First-principles data

Crystal	Symmetry	System	Theory	Remark	Result	lab value
L21 InMnAu2	-	-	WC	-	formation enthalpy -0.1 eV per atom	-
Cs2NaNbOF5	#107	-	SevenNet-0 (machine-learned potential)	-	atomic volume 18 Å3/atom	-
HgZn3S2Se2	R3m	-	GGA-PBEsol	doubtful: the gap is so narrow that the bands may be inverted	direction-averaged hole mass m_h (harmonic mean) 0.159 mₑ	-
discandium carbide	#164	(0001) plane strained biaxially by -1.5%	GGA-PBEsol	-	atomic volume 17 Å3/atom	-
LiNbRuGe	F-43m	on the lattice of LiNbRuSi	GGA-PBEsol	-	ν (Hill average) 0.310; aggregate compressional wave velocity V_P 6.293 km/s; transverse elastic wave velocity in the polycrystal 3.304 km/s; elastic Debye temperature θ_D 463.1 K	-
CuInSi2O6	#146	(0001) plane strained biaxially by -0.5%	HSE	-	out-of-plane strain ε_⊥ for the (0001) orientation 0.331 %	-
Ni2GeSi	#11	(001) plane strained biaxially by -2%	LAK	-	electronic density of states near the Fermi level (within about 0.2 eV) 0.297 states/eV per atom	-
orthorhombic antimony sulfide	-	under +1.5% shear between [001] and [010]	CAM-B3LYP	-	calculated energy gap 4.4 eV	unstrained Sb2S3 (Pnma): band gap = 1.68 eV
AgNi2VS4	P-42m	-	WC	doubtful: the average over energy may be far from the value at the Fermi level itself, and can even change the other way	electronic density of states near the Fermi level (within about 0.2 eV) 0.766 states/eV per atom	-
V3TeSe5	#8	-	r2SCAN+D3(BJ)	doubtful: a missing or small moment may come from starting with too little spin, or none	electronic density of states near the Fermi level (within about 0.2 eV) 0.451 states/eV per atom	-
LiLa2FeO6	#148	-	HSE	not the ground state	conduction-band effective mass 1.59 mₑ	-
Cd2Hg3S2Se3	Cm	-1.2% biaxial strain in the (100) plane	Stillinger-Weber (force field)	-	strain energy E_s 2.435 meV per atom; average in-plane stress (tensile positive) -1.205 GPa	-
strontium hexaboride	#221	under uniaxial strain of -2.25% in the [110] direction	r²SCAN	-	ρ_calc 3.481 g/cm^3; ⟨d_NN⟩ 1.884 Å; shortest bond length from B to its first coordination sphere 1.690 Å; d_max from B to its first coordination shell 1.760 Å; average transverse strain 0.561 %	unstrained SrB6 (Pm-3m): density = 3.39 g/cm³
BaNiSn2	#63	-	HSE	without LO-TO splitting	highest-frequency Γ mode without LO–TO splitting 191 1/cm	-
Ni3In2Se2	#166	(0001) plane strained biaxially by +2%	MACE-MPA-0 (machine-learned potential)	-	strain energy E_s 4.554 meV per atom; average in-plane stress (tensile positive) 1.979 GPa	-
Sc2Hf2Pd9Pt3	#8	-	PET-OMat-S (machine-learned potential)	-	bulk modulus B 171 GPa	-
silver ferrite	#194	↑↓↑↓ spin order	r2SCAN-L	-	net spin moment 0.0 Bohr magnetons per atom	-
PbMgSeTe	#10	-	PET-OMat-S (machine-learned potential)	-	atomic volume 28 Å3/atom	-
Co5Al4Si	P4/mmm	-	r²SCAN	-	lowest ω_opt(Γ) (< 0 if imaginary) 108.7 1/cm	-
CdHg2Zn2S5	#160	-	r²SCAN	-	calculated E_g (direct) 0.793 eV	-
CoZn	#59	same cell size and shape as PdZn	HSE	-	electronic density of states near the Fermi level (within about 0.2 eV) 0.338 states/eV per atom; spin polarization near E_F -28.94 %; highest spin magnetic moment among all atomic sites 1.884 μB	-
C4H10N4Se2	#14	-	HSE06+D3	-	conduction-band effective mass 0.99 mₑ	-
La5As4Sb	#139	(001) plane strained biaxially by +0.75%	r²SCAN	-	electronic density of states near the Fermi level (within about 0.2 eV) 0.051 states/eV per atom; strain energy E_s 1.667 meV per atom; average in-plane stress (tensile positive) 1.159 GPa	-
C10H8I2N2Pt	C2/c	at 1 GPa	HSE06+D3	-	calculated energy gap 2.5 eV	-